Simulation summary

compound; system; theory; remark; result
gas-phase abstraction Cu(P(CH3)3)Cp + Cl → Cu(P(CH2)(CH3)2)Cp + HCl; -; ωB97M-V//ωB97X-D3(BJ); "this method missed its lab check on activation energies; the saddle lies below the separated products"; activation enthalpy at 298 K relative to the separated reactants on the doublet surface -21.1 kJ mol⁻¹
gas-phase ligand-exchange reaction HfH₂Cl₂ + SiH₄ → HfH₃Cl + SiH₃Cl; -; PBE0-D3(BJ)//ωB97X-D3(BJ); "not checked against measurements; the saddle lies below the separated products"; enthalpy barrier at 298 K with respect to the free reactants on the singlet potential energy surface 92.7 kJ mol⁻¹
reaction of IrCl₃ with H₂O₂ to form Ir(OOH)Cl₂ and HCl in the gas phase; -; PBE0-D3(BJ)//ωB97X-D3(BJ); "the same calculation in ωB97M-V missed its lab check on activation energies; the saddle lies below the separated products; strong spin-orbit coupling is left out"; enthalpy barrier at 298 K with respect to the free reactants on the triplet potential energy surface -29.4 kJ mol⁻¹
reaction of MoF₅ with H₂O₂ to form Mo(OOH)F₄ and HF in the gas phase; -; PBE0-D3(BJ)//ωB97X-D3(BJ); the same calculation in ωB97M-V missed its lab check on activation energies; activation enthalpy at 298 K relative to the separated reactants on the doublet surface -8.6 kJ mol⁻¹
insertion GeCl₄(g) + GeH₂(g) → GeH₂ClGeCl₃(g); -; PBE0-D3(BJ)//ωB97X-D3(BJ); the same calculation in ωB97M-V missed its lab check on activation energies; enthalpy barrier at 298 K with respect to the free reactants on the singlet potential energy surface -21.0 kJ mol⁻¹
the gas-phase ligand exchange SiH2(CH3)2 + BH3 → SiH3CH3 + BH2CH3; -; PBE0-D3(BJ)//ωB97X-D3(BJ); not checked against measurements; enthalpy barrier at 298 K with respect to the free reactants on the singlet potential energy surface 31.1 kJ mol⁻¹
gas-phase ligand exchange Ru(CH3)Cp(CO)2 + SiH3N(CH3)2 → Ru(N(CH3)2)Cp(CO)2 + SiH3CH3; -; ωB97M-V//ωB97X-D3(BJ); not checked against measurements; enthalpy barrier at 298 K with respect to the free reactants on the singlet potential energy surface 242.0 kJ mol⁻¹
oxidative addition reaction RuCl₂(CO)₂ + H₂O → RuH(OH)Cl₂(CO)₂ in the gas phase; -; ωB97M-V//ωB97X-D3(BJ); this method missed its lab check on activation energies; enthalpy barrier at 298 K with respect to the free reactants on the singlet potential energy surface 123.4 kJ mol⁻¹
gas-phase oxidative addition Ir(hfac)(CO)₂ + CH₃CH₂I → Ir(C₂H₅)(hfac)I(CO)₂; hfac: hexafluoroacetylacetonate; PBE0-D3(BJ)//ωB97X-D3(BJ); "the same calculation in ωB97M-V missed its lab check on activation energies; backside and radical paths weren't searched"; enthalpy barrier at 298 K with respect to the free reactants on the singlet potential energy surface 138.8 kJ mol⁻¹
reaction of NbCl₅ with CH₃SH to form Nb(CH₃S)Cl₄ and HCl in the gas phase; -; r²SCAN-D4//ωB97X-D3(BJ); "the same calculation in ωB97M-V missed its lab check on activation energies; the saddle lies below the separated products"; enthalpy barrier at 298 K with respect to the free reactants on the singlet potential energy surface 1.3 kJ mol⁻¹
reaction of MoClF₅ with HCl to form MoCl₂F₄ and HF in the gas phase; -; CCSD(T)//ωB97X-D3(BJ); "the same calculation in ωB97M-V missed its lab check on activation energies; its basis overbinds saddles with such heavy atoms, so the barrier is probably too low"; enthalpy barrier at 298 K with respect to the free reactants on the singlet potential energy surface 91.4 kJ mol⁻¹
gas-phase abstraction reaction of SiCl(CH₃)₃ with GeH₃ to give Si(CH₃)₃ and GeH₃Cl; -; r²SCAN-D4//ωB97X-D3(BJ); the same calculation in ωB97M-V missed its lab check on activation energies; activation enthalpy at 298 K relative to the separated reactants on the doublet surface 100.7 kJ mol⁻¹
reaction of GeCl(OH)₃ with H₂O to form Ge(OH)₄ and HCl in the gas phase; -; r²SCAN-D4//ωB97X-D3(BJ); the same calculation in ωB97M-V missed its lab check on activation energies; enthalpy barrier at 298 K with respect to the free reactants on the singlet potential energy surface 30.0 kJ mol⁻¹
homogeneous gas-phase silylation step NiCl₂ + Si₂Cl₆ → Ni(SiCl₃)Cl + SiCl₄; -; PW6B95-D3(BJ)//ωB97X-D3(BJ); "not checked against measurements; spin-contaminated"; enthalpy barrier at 298 K with respect to the free reactants on the singlet potential energy surface 70.8 kJ mol⁻¹
gas-phase ligand-exchange reaction NiHCl + SiH₄ → NiH₂ + SiH₃Cl; -; ωB97M-V//ωB97X-D3(BJ); "not checked against measurements; the saddle lies below the separated products"; enthalpy barrier at 298 K with respect to the free reactants on the triplet potential energy surface 49.8 kJ mol⁻¹
the gas-phase protolysis SiHCl3 + CH3SH → SiCl3SCH3 + H2; -; ωB97M-V//ωB97X-D3(BJ); this method missed its lab check on activation energies; enthalpy barrier at 298 K with respect to the free reactants on the singlet potential energy surface 183.7 kJ mol⁻¹